Crystal; Space group; System; Method; Remark; Result
β-Si3N4(0001) slab with 6.0 NH2 and 6.0 NH surface sites per nm²; -; reaction N-H* + BMe3 → N-BMe2* + CH4 (first ligand exchange), calculated in a cell of 1.50 square nanometers; rev-vdW-DF2//r²SCAN+rVV10; not checked against measurements; "adsorption energy before reaction (negative if bound) -0.82 eV; reaction energy (from the separated reactants to the separated products) -1.39 eV; reaction energy (from the separated reactants to the adsorbed products, before desorption) -1.50 eV; desorption energy of the gaseous product 0.11 eV"
a shorted capacitor of polar (Pca21) Hf0.5Zr0.5O2 (111) between Pt(111) electrodes; -; 10 cation planes thick, ordered alloy, fcc Pt strained to fit the film, abrupt single-domain model, polarization counted from cubic fluorite; TASK on r²SCAN+rVV10 geometries; "the same calculation in HSE06 missed its lab check; an electrode reconstructed"; "electron barrier (interface that the polarization points away from) 2.90 eV; electron barrier (interface that the polarization points toward) 2.85 eV; hole barrier (interface that the polarization points away from) 2.42 eV; hole barrier (interface that the polarization points toward) 2.47 eV"
gas-phase dissociative electron attachment e⁻ + Pt(CO)2(CNMe) → Pt(CO)2 + CNMe⁻ (as loosely held pieces); -; CNMe: methyl isocyanide; CCSD(T)//ωB97X-D3(BJ); not checked against measurements; thermochemical threshold energy at 0 K 1.22 eV
amorphous ternary oxide containing indium and gallium in a mole ratio of 1 to 5; -; "Ga atom (bonded to 4 O; 3.30 Å from the defect) at an O vacancy (charge 0; the missing O was bonded to 1 In and 2 Ga; nearest metals Ga at 1.3 Å, Ga at 1.8 Å, In at 2.4 Å, Ga at 3.3 Å and Ga at 3.6 Å)"; HSE06 on r²SCAN geometries; "such values missed their lab check; a learned potential made the glass"; quadrupole coupling C_Q of ⁷¹Ga -20.4 MHz
the reaction AlHF* → AlH* + F* on Al-terminated Ni2Al3(10-11); -; -; harmonic transition-state theory on RPBE//rev-vdW-DF2; -; "log10 of the forward rate constant in s⁻¹ (200 °C) 8.5; log10 of the forward rate constant in s⁻¹ (300 °C) 9.2; log10 of the forward rate constant in s⁻¹ (400 °C) 9.7; log10 of the backward rate constant in s⁻¹ (300 °C, per site at unit coverages) 8.4"
orthorhombic Al1 Zr1; Cmcm, No. 63; complex formed by an interstitial N atom and a vacancy on the Zr sublattice (N(i)–V(Zr)), in a hole beside the vacant site; PBEsol; not checked against measurements; "formation energy relative to that of another arrangement of the same pair -0.58 eV; formation energy relative to that of N's most stable site (extreme Zr-rich limit, where a native defect costs no energy) 3.24 eV; formation energy relative to that of N's most stable site (extreme Al-rich limit, where a native defect costs no energy) 2.10 eV; formation energy relative to that of N's most stable site (chemical potentials midway between their two extremes) 2.67 eV"
Pd in place of one Sc atom 2.6 Å below the Sc-terminated ScSi(010) surface; -; axes c < a < b; r²SCAN+rVV10 on rescaled rev-vdW-DF2 geometries; the same calculation in rev-vdW-DF2 missed its lab check on pure metals; "substitution energy (Pd taken from solid Pd, Sc returned to solid Sc) 1.70 eV; segregation energy (from the like site 4.8 Å deep, negative if this site is favored) -0.01 eV"
surface reaction CoCl2* + SiI3* ⟶ CoCl* + SiClI3* on the Co/Si-terminated CoSi2(110) slab; -; -; harmonic transition-state theory on r²SCAN+rVV10//rev-vdW-DF2; "the same calculation in rev-vdW-DF2 missed its lab check on barriers; close to its periodic image, so may depend on the cell's size; only an estimate, as no saddle converged"; "log10 of the forward rate constant in s⁻¹ (200 °C, per site at unit coverages) 6.3; log10 of the forward rate constant in s⁻¹ (300 °C, per site at unit coverages) 7.5; log10 of the forward rate constant in s⁻¹ (400 °C, per site at unit coverages) 8.4; log10 of the backward rate constant in s⁻¹ (300 °C, per site at unit coverages) 9.3"
interfacial C at coincident Cu(111)/Mo(110); -; 1 solute per 1.11 nm², 10:8 surface unit cell match, twist angle 5.3°, Mo strain 0.3% and -1.7%; r2SCAN; "not checked against measurements; an idealized interface, with no sites tried inside the Mo; the conductor would break within itself first"; free-surface segregation energy from an interstitial site in bulk Cu (negative if bound) (solute on the Cu fracture surface) -0.32 eV
orthorhombic Ir1 Si1; Pnma, No. 62; MnP-type, b < a < c, uniaxial tension along [001], all other stress components relaxed; RPBE; not checked against measurements; engineering tensile strain at the peak stress 16.2 %
gaseous Zn(iBu); -; name: isobutylzinc; binary-encounter-Bethe (BEB) theory on G0W0 levels//ωB97X-D3(BJ); this method missed its lab check; peak total electron-impact ionization cross section 15.3 Å²
aqueous-phase reaction [Zr(C2H3O2)(OH)(H2O)5]²⁺ + C2H4O2 → [Zr(C2H3O2)2(H2O)4]²⁺ + 2 H2O; -; ligand, in any protonation state: acetate; r²SCAN-D4/SMD//B3LYP-D4 with no outer waters; not checked against measurements, and ωB97M-V/SMD's mean absolute error on binding constants is 9.3 log units; log10 of the equilibrium constant at 25 °C 1.9
Rh in place of one Ta atom 3.7 Å below the N-terminated ε-TaN(10-11) surface; -; -; rev-vdW-DF2; metastable, as a structure with a displaced host atom lies lower; "height of Rh above the clean surface's top atoms -3.76 Å; displacement of Rh from the lattice site 0.67 Å; distance from Rh to the nearest N 2.08 Å; distance from Rh to the nearest Ta 2.63 Å; Bader charge of Rh 0.38 e; largest displacement of a host atom 0.11 Å"
an extra Zn atom in amorphous NbN; -; relaxed from the largest voids, mean over sites; RPBE on r²SCAN geometries; "not checked against measurements; a learned potential made the glass; an estimate, as the glass settled further at some sites"; solution energy (against bulk Zn) 1.21 eV
reaction Hf(N(CH3)2)4(g) + SiH3Cl(g) → HfSi(s) + 4 CH3NCH2(g) + 3 H2(g) + HCl(g); -; -; RPBE//rev-vdW-DF2; this method missed its lab check, putting depositions too far uphill; "electronic reaction energy 4.86 eV; reaction free energy with each gas at 1 bar (200 °C) 0.35 eV; reaction free energy with each gas at 1 bar (300 °C) -0.45 eV; reaction free energy with each gas at 1 bar (400 °C) -1.25 eV"
non-crystalline InGaZnO4 formed by cooling at 3 kelvin per picosecond; -; "O atom (bonded to 1 In, 1 Ga and 1 Zn; 2.58 Å from the defect) at interstitial H (charge -1; as H on metal; nearest metals Ga at 1.8 Å, In at 1.9 Å, Ga at 2.6 Å, In at 2.8 Å and Zn at 3.5 Å)"; LAK on r²SCAN geometries; "such values missed their lab check; a learned potential made the glass; usually not the lowest form at this charge; includes a lasting rearrangement of the glass"; quadrupole coupling C_Q of ¹⁷O 4.41 MHz
slab model of the monoclinic ZrO2 (-111) surface (P21/c, free-standing, 6 cation layers); -; 2 Zr of the outermost cation layer replaced by Sc, with 1 O vacancy, per 44 Å² cell, no adsorbates; r²SCAN+rVV10; not checked against measurements; "solution energy (taking up bixbyite Sc2O3 and giving off monoclinic ZrO2) 0.138 eV per Sc; change on doping in the vacuum-level step (face near the dopants minus far face) -0.73 eV"
gas-phase reaction Mo(MeCp)(CO)(NO) + Si(OH)3(Si(OH)3) → Mo(Si(OH)3)2(MeCp)(CO)(NO); -; "second reactant: a molecular model of an oxygen vacancy, which is an Si-Si bond; surface modeled: silica"; r²SCAN-D4//ωB97X-D3(BJ); not checked against measurements; reaction enthalpy at 298 K -203.4 kJ/mol
bare rutile TiO2(110); -; ordered monolayer of the sulfonic acid C4H10O3S (R-SO3H → RSO3* + H*, R = butyl, H* on a surface anion), coverage 3.49 molecules nm⁻², 2 per surface cell; BEEF-vdW on rev-vdW-DF2 geometries; "not checked against measurements; sensitive to the slab's thickness"; reaction energy per molecule (from the uncoated surface and the gas, negative if favourable) -1.62 eV
amorphous ternary oxide containing gallium and zinc in a mole ratio of 1 to 2; -; O atom (bonded to 1 Ga and 3 Zn at 1.88 to 2.13 Å), sample 7, generated by quenching, no defect introduced; HSE06 on r²SCAN geometries; "such values missed their lab check; a learned potential made the glass"; quadrupole coupling C_Q of ¹⁷O 3.44 MHz
amorphous ternary oxide containing indium and zinc in a mole ratio of 1 to 5; -; O atom (bonded to 1 In and 3 Zn at 1.95 to 2.05 Å), sample 6, generated by quenching, no defect introduced; HSE06 on r²SCAN geometries; "such values missed their lab check; a learned potential made the glass"; quadrupole coupling C_Q of ¹⁷O -3.71 MHz
XeF2 on the (111) face of fluorinated bixbyite Y2O3 with 3.1 bridging F/nm²; -; non-dissociative adsorption, θ = 0.52 nm⁻²; RPBE-D3//r²SCAN+rVV10; "not checked against measurements; at best metastable, as a reacted form is lower in r2SCAN+rVV10"; adsorption energy (negative if bound) -0.47 eV
otherwise clean InN(10-10); -; "reaction Al(CH3)3(g) + NH2* → NH(Al(CH3)2)* + CH4(g) (exchange with a surface group; the two bonds swap partners) at a surface In atom, a neighbouring N bears H, 1.61 nm² cell"; HSE06-D3(BJ)//r²SCAN+rVV10; "not checked against measurements; the surface rearranged as it relaxed"; "activation barrier (from the adsorbed state) 1.65 eV; transition-state energy (relative to the separated reactants) -1.31 eV; reverse barrier (from the adsorbed products) 1.67 eV"
AlN(0001), with OH on three in four of the top Al atoms and H2O on the rest; -; "surface O atom (bonded to Al, and to Si of the adsorbate; level with the adsorbate-free surface's top heavy atom) beside reacted SiH2Cl2 (split into ClH2Si (on O) and Cl (with no bond to the surface)), coverage 1.00 per nm²"; r²SCAN on r²SCAN+rVV10 geometries; "the slab has an unscreened polarization field; the surface is metastable, as it has a lower form; other products may be lower"; "Bader charge of O (ground state) -1.63 e; Bader charge of O (with the core hole, counting its charge) -0.92 e"